DFT results

GGA-PBE gives a (110)-oriented beta-Y₂Si₂O₇ surface in C2/m, No. 12 (10.8 Å thick film) a valence band maximum below the vacuum level of 6.31 eV.